First-principles data

According to PBEsol on HSE06 geometries, the vacancy-Nb pair (VO–NbZr) in monoclinic zirconium oxide in P21/c (charge -2, spin 1/2, on the O site with 4 Zr at a mean 2.21 Å, about C1 symmetry, nucleus: Zr with 6 O at 2.08 to 2.26 Å, 3.2 Å from the atom with the most spin) (remark: hardly checked against measurements for such a metal; the isotropic part lacks core polarization) has an anisotropic component (A∥ − A_iso)/2 of the ⁹¹Zr hyperfine tensor of 0.56 MHz.